Calculated properties

YCoIrGe2 [I-4m2]
functional: r2SCAN
mean atomic volume: 17 Å³ per atom

HfTa2Ti3N6 [P-6m2]
functional: r²SCAN+SOC
mean atomic volume: 10 Å³ per atom